DFT results

| Formula | Symmetry | Functional | Result |
|---|---|---|---|
| yttrium nickel bismuth antimonide (Y$_{4}$Ni$_{4}$Bi$_{3}$Sb$_{5}$) | P$\bar{4}$m2 | r2SCAN | volume 23.0 Å³/atom |
| potassium gallium oxide (K$_{3}$GaO$_{3}$) | C2/m | r2SCAN | elastic constant (C44) 17.0 GPa; elastic constant (C55) 31.2 GPa; elastic constant (C66) 14.2 GPa; elastic constant (C15) -3.6 GPa; elastic constant (C25) -0.9 GPa; elastic constant (C35) 4.4 GPa |
| La2Ru3 | Cmce | r2SCAN | elastic constant (C11) 162 GPa; elastic constant (C12) 72.1 GPa; elastic constant (C13) 93.8 GPa; elastic constant (C22) 127 GPa; elastic constant (C23) 82.4 GPa; elastic constant (C33) 136 GPa |
| iron vanadium oxide (Fe$_{2}$V$_{2}$O$_{7}$) | C2/m | r²SCAN+U | electron mass (at 8° from [10−1]) 2.5 m_e; electron mass (along b) 6.7 m_e; electron mass (at 7° from [101]) 7.3 m_e |
| Nb$_{5}$Zn intermetallic | Cmmm | r2SCAN | interband ε2 (3 eV) 19; interband ε2 (5 eV) 13 |
| C$_{8}$H$_{7}$NO$_{2}$ | P2$_{1}$ | r²SCAN+rVV10 | electron mass (along b) 4.8 m_e; electron mass (at 27° from a) 22 m_e; electron mass (at 15° from [101]) 27 m_e |
| scandium osmium oxide (Sc$_{3}$OsO) | Cmcm | r2SCAN | absorption of a small sphere in water (400 to 700 nm) 12 μm²/μm³; absorption of a small sphere in water (700 to 1350 nm) 5.5 μm²/μm³ |
| Cu$_{3}$Sn intermetallic | Pm$\bar{3}$m | r2SCAN | wavelength (dip in reflectance) 410 nm; reflectance (dip in reflectance) 45 % |
| Ga2Mo3O12 | Pbcn | r²SCAN shifted to the HSE06 gap | refractive index at 589 nm (along a) 1.93; refractive index at 589 nm (along b) 1.94; refractive index at 589 nm (along c) 1.94 |
| C$_{12}$H$_{12}$CdO$_{6}$ | C222$_{1}$ | r²SCAN+rVV10 | electron density of states mass 4.5 m_e; effective density of conduction states at 300 K 2.4e+20 per cm³; distance to the next conduction band 0.00 eV; hole mass 3.4 m_e; hole density of states mass 8.1 m_e; effective density of valence states at 300 K 5.8e+20 per cm³ |
| NiIr$_{2}$ intermetallic | P$\bar{3}$m1 | r2SCAN | bulk modulus 312 GPa |
| Pt$_{5}$GaBi intermetallic | P4/mmm | r2SCAN | calculated band gap 0.00 eV |